Calculated properties

We ran rVV10 on a freestanding sheet of Nb2Mo3S7Se3 (space group #8) (2 layers) and found that its density of states N(E) averaged over approximately E_F ± 0.2 eV is 0.305 states/eV per atom.
When Pt3Ni2Al (010) (space group #65) (5.8 Å film) is calculated with hybrid DFT (HSE06), the density of states N(E) averaged over approximately E_F ± 0.2 eV is 0.226 states/eV per atom and the DOS spin polarization near E_F is -19.40 %.
We ran DFT-PBEsol on the (11-20) surface of RuCo2PtAl4 (space group R-3m) (10.3 Å film) (remark: doubtful) and found that its density of states N(E) averaged over approximately E_F ± 0.2 eV is 0.486 states/eV per atom.
When Ni8Sb (110) (space group #139) (10.6 Å film) is calculated with hybrid DFT (HSE06), the density of states N(E) averaged over approximately E_F ± 0.2 eV is 0.280 states/eV per atom, the DOS spin polarization near E_F is 0.56 % and the maximum site-projected spin moment is 0.894 μB.